Computed values

We ran r2SCAN+rVV10 on the band of the bend of OH bonded to Si (mixed with the Si-O stretch of OH bonded to Si; one mode per cell) at the reacting site after the step O-HfBr3* + H2S → O-HfBr2(SH)* + HBr (earlier: HfBr4 binds at O-H and loses Br as HBr) on hydroxylated (101) face of α-cristobalite SiO₂ with 4.9 OH nm⁻² present as single silanols (slab model with a cell area of 1.6 nm²) (remark: the product may have lower forms) and found that its fraction of the band's vibrational character from the assigned motion is 64 %.

When the band of the torsion of OH bonded to Hf (mixed with the Hf-O stretch of OH bonded to Hf; one mode per cell) at the reacting site before the step O-H* + AlEt3 → O-AlEt2* + C2H6 on hydroxylated (-111) surface of monoclinic HfO₂ with 2.3 terminal OH/nm² and 2.3 bridging OH/nm² (slab model with a cell area of 1.3 nm²) is calculated with r2SCAN+rVV10, the fraction of the band's vibrational character from the assigned motion is 57 %.

We ran r2SCAN+rVV10 on the band of the bend of OH bonded to two Zn (mixed with the bend of OH bonded to Ga and In; the lower in wavenumber of 2 such; one mode per cell) at the reacting site after the step O-H* + AlMe3 → O-AlMe2* + CH4 on amorphous InGaZnO4 with 6.9 OH per nm² (1.2 nm² cell) (remark: one small patch, and a learned potential made the glass; the product may have lower forms) and found that its fraction of the band's vibrational character from the assigned motion is 58 %.

We ran r2SCAN+rVV10 on the band of the wag of NH2 bonded to Ge (mixed with the Ge-N stretch of NH2 bonded to Ge; one mode per cell) at the reacting site after the step NH3(g) → NH2* + H* (at neighbouring atoms of two dimers in one row (bare Ge and bare Ge)) on clean 2×1-reconstructed Si(001) surface (slab model with a cell area of 2.4 nm²) (remark: the product may have lower forms) and found that its fraction of the band's vibrational character from the assigned motion is 53 %.

We ran r2SCAN+rVV10 on the band of the up-and-down vibration of H bonded to three W (mixed with the in-plane vibration of H bonded to three W; one mode per cell) at the reacting site after the step aniline → NHPh* + H* (aniline dissociates at a bond to H) on pristine W(110) (slab model with a cell area of 1.1 nm²) (remark: the product may have lower forms) and found that its fraction of the band's vibrational character from the assigned motion is 51 %.

We ran r2SCAN+rVV10 on the band of the rock of NH2 bonded to Hf and Si (mixed with the twist of NH2 bonded to Hf and Si; one mode per cell) at the reacting site after the step N-H* + HfCl4 → N-HfCl3* + HCl on β-Si3N4(0001) with 6.0 NH2 and 6.0 NH per nm² (1.5 nm² cell) (remark: the product may have lower forms) and found that its fraction of the band's vibrational character from the assigned motion is 41 %.